Calculated properties

Compound	System	Functional	Remark	Crystal density [g/cm³]	Effective polar phonon frequency [cm^-1]
tetragonal (P42/nmc) Hf0.5Zr0.5O2 with Ba on 3.12% of the cation sites and compensating vacancies on 1.56% of the O sites	clamped to the polar phase's (111) plane at -2% biaxial strain, in its own lowest orientation, one quasi-random Zr16Hf15BaO63 cell	r2SCAN+rVV10	the tetragonal cell is distorted, and is tetragonal only on average	8.112	269